pseudobrookite-type Al2TiO5, (001) biaxial strain, ε∥ = +2.4%, ε⊥ = 0 | PBEsol | effective mass of electrons 2.70 m₀